Simulation summary

Within r2SCAN+U+rVV10, triclinic C8H14CoO12 [#2] is found to have a mean Bader effective charge QB of Co of 1.49 e, a mean Bader effective charge QB of H of 0.49 e, a mean Bader effective charge QB of C of 0.83 e and a mean Bader effective charge QB of O of -1.25 e.
orthorhombic SrCo2Al3 [#63] was studied in DFT (r2SCAN), where its average volume per atom equals 17.5 Å3/atom.